Simulation summary

rev-vdW-DF2 predicts that the band of the antisymmetric C-H stretch of CH3 bonded to N (the lower in wavenumber of 2 such; 2 modes per cell) at the reacting site after the step SiMe3(NMe2) → SiMe3* + NMe2* on bare α-quartz SiO2(0001) with a siloxane-bridged termination (1.4 nm² supercell) (remark: the product may have lower forms) has an average bond length for the stretching mode of 1.106 Å.